* Na<sub>6</sub>ZnGa<sub>2</sub> (R-3m): PBEsol formation energy 0.01 eV per atom
* TiSnS<sub>2</sub>Se<sub>2</sub> (Cm): PET-OMat-S (machine-learned potential) formation energy -0.73 eV per atom
* TaAg (Cmmm): vdW-DF2 formation energy 0.39 eV per atom
* Hf4VTa5Si6 (P3): PBE (remark: doubtful: it includes the strain energy of another functional's geometry) formation energy -0.62 eV per atom
* LiMg<sub>2</sub>Ag (Fm-3m): PBE formation energy -0.22 eV per atom
* GaAlN<sub>2</sub> (P3m1): PBEsol formation energy -1.07 eV per atom
* TlBi (Pm-3m): PBEsol+D3 (remark: doubtful: it includes the strain energy of another functional's geometry) formation energy 0.06 eV per atom
* HfN (P6<sub>3</sub>/mmc), started as P63/mmc: PBEsol formation energy -1.95 eV per atom [experimental value: HfN (Fm-3m): formation enthalpy = -374 kJ/mol (298 K)]
* La3TiO6 (Pm): MACE-MPA-0 (machine-learned potential) formation energy -3.44 eV per atom
* MoTiCN (Pm): LAK (remark: doubtful: it includes the strain energy of another functional's geometry) formation energy -0.79 eV per atom
* BiBa<sub>2</sub>NbO<sub>6</sub> (P4/mmm): PBEsol formation energy -2.51 eV per atom
* SnGePb<sub>14</sub> (P-4m2): PBE formation energy 0.25 eV per atom